According to r2SCAN meta-GGA, rhombohedral Ni2Pd5Al8 (space group R-3m) has a mass density of 6.81 g/cm^3, a decomposition energy (negative if stable) of 64 meV per atom, a crystal binding energy relative to isolated atoms of 4.67 eV per atom and a N(E_F) of 0.36 per eV per atom. According to r²SCAN+rVV10, orthorhombic Ra2Nb2O7 (space group Cmc2_1) has a mass density of 7.24 g/cm^3, a decomposition energy (negative if stable) of 26 meV per atom and a crystal binding energy relative to isolated atoms of 6.47 eV per atom. According to r²SCAN+rVV10, monoclinic EuAg2NiC16N12 (space group Pm) has a mass density of 2.84 g/cm^3, a decomposition energy (negative if stable) of 490 meV per atom and a crystal binding energy relative to isolated atoms of 5.72 eV per atom. According to r²SCAN+rVV10, tetragonal K3In2AlTe6 (space group I4/mcm) has a mass density of 4.74 g/cm^3, a decomposition energy (negative if stable) of 3 meV per atom and a crystal binding energy relative to isolated atoms of 3.14 eV per atom. According to r2SCAN meta-GGA, Cd3Al7B12 (space group P3m1) has a mass density of 4.64 g/cm^3, a decomposition energy (negative if stable) of 32 meV per atom, a crystal binding energy relative to isolated atoms of 4.69 eV per atom and a N(E_F) of 0.17 per eV per atom. According to r2SCAN meta-GGA, hexagonal barium metastannate (space group P6_3/mmc) has a mass density of 6.88 g/cm^3, a decomposition energy (negative if stable) of 30 meV per atom and a crystal binding energy relative to isolated atoms of 5.20 eV per atom. In the lab, BaSnO3 (cubic, Pm-3m) shows a density of 7.24 g/cm³ (298 K). According to r²SCAN+rVV10, rhombohedral Ru2PoTe3 (space group R-3) has a mass density of 9.70 g/cm^3, a decomposition energy (negative if stable) of 16 meV per atom and a crystal binding energy relative to isolated atoms of 4.20 eV per atom. According to r2SCAN meta-GGA, Zr2SiO6 (space group I41/a) has a mass density of 5.42 g/cm^3, a decomposition energy (negative if stable) of 83 meV per atom and a crystal binding energy relative to isolated atoms of 7.12 eV per atom. According to r2SCAN meta-GGA, cubic Hf16Ni31InAl16 (space group I-43m) has a mass density of 9.70 g/cm^3, a crystal binding energy relative to isolated atoms of 5.38 eV per atom and a N(E_F) of 0.687 per eV per atom. According to r2SCAN meta-GGA, rhombohedral Ru3Pt (space group R-3m) has a mass density of 14.82 g/cm^3, a decomposition energy (negative if stable) of 28 meV per atom, a crystal binding energy relative to isolated atoms of 6.13 eV per atom and a N(E_F) of 1.02 per eV per atom. According to r²SCAN+rVV10, Mg8MoCd7Sn16As32 (space group P-4) has a mass density of 5.06 g/cm^3, a decomposition energy (negative if stable) of 39 meV per atom and a crystal binding energy relative to isolated atoms of 3.12 eV per atom. According to r²SCANh, Ag8CuMg15Ga7TiS32 (space group P1) has a mass density of 3.36 g/cm^3. According to r²SCAN+rVV10, orthorhombic PbGaF7 (space group Imma) has a mass density of 5.02 g/cm^3, a decomposition energy (negative if stable) of 56 meV per atom and a crystal binding energy relative to isolated atoms of 3.79 eV per atom. According to r2SCAN meta-GGA, tetragonal PbTiO3 (space group P4mm) has a mass density of 7.61 g/cm^3, a decomposition energy (negative if stable) of -29 meV per atom and a crystal binding energy relative to isolated atoms of 5.73 eV per atom. Experimentally, it has a density of 7.9 g/cm³ (single crystal). According to r2SCAN meta-GGA, Li5AlF8 (space group P4332) has a mass density of 2.67 g/cm^3, a decomposition energy (negative if stable) of 4 meV per atom and a crystal binding energy relative to isolated atoms of 4.71 eV per atom. According to r2SCAN meta-GGA, cubic Si2TeO7 (space group Pa-3) has a mass density of 3.70 g/cm^3, a decomposition energy (negative if stable) of 53 meV per atom and a crystal binding energy relative to isolated atoms of 5.28 eV per atom. At the r2SCAN meta-GGA level, Sc3Zr2Ni5Sn5 (space group Imm2) shows a mass density of 6.95 g/cm^3, a decomposition energy (negative if stable) of 11 meV per atom, a crystal binding energy relative to isolated atoms of 4.85 eV per atom and a N(E_F) of 0.79 per eV per atom. At the r2SCAN meta-GGA level, tetragonal NaBa2Sr2SiS4 (space group I-4) shows a mass density of 3.56 g/cm^3, a decomposition energy (negative if stable) of 50 meV per atom and a crystal binding energy relative to isolated atoms of 4.45 eV per atom. At the r2SCAN meta-GGA level, orthorhombic Nb5B6 (space group Cmmm) shows a mass density of 7.39 g/cm^3, a decomposition energy (negative if stable) of -1 meV per atom, a crystal binding energy relative to isolated atoms of 7.12 eV per atom and a N(E_F) of 0.27 per eV per atom. According to r²SCAN+rVV10, orthorhombic RuSi2 (space group Cmce) has a mass density of 6.28 g/cm^3, a decomposition energy (negative if stable) of -46 meV per atom and a crystal binding energy relative to isolated atoms of 6.01 eV per atom. At the r2SCAN meta-GGA level, orthorhombic GaAlO3 (space group Pna2_1) shows a mass density of 5.46 g/cm^3, a decomposition energy (negative if stable) of 87 meV per atom and a crystal binding energy relative to isolated atoms of 5.60 eV per atom. According to r2SCAN meta-GGA, CsZr14Ga4Si8Sb2 (space group Immm) has a mass density of 6.15 g/cm^3, a decomposition energy (negative if stable) of 8 meV per atom, a crystal binding energy relative to isolated atoms of 5.51 eV per atom and a N(E_F) of 0.38 per eV per atom. According to r2SCAN meta-GGA, trigonal Y4O (space group P-3m1) has a mass density of 4.57 g/cm^3, a decomposition energy (negative if stable) of 56 meV per atom, a crystal binding energy relative to isolated atoms of 5.10 eV per atom and a N(E_F) of 0.60 per eV per atom. At the r2SCAN meta-GGA level, orthorhombic Nb2Au (space group Cmme) shows a mass density of 11.91 g/cm^3, a crystal binding energy relative to isolated atoms of 5.50 eV per atom and a N(E_F) of 0.869 per eV per atom.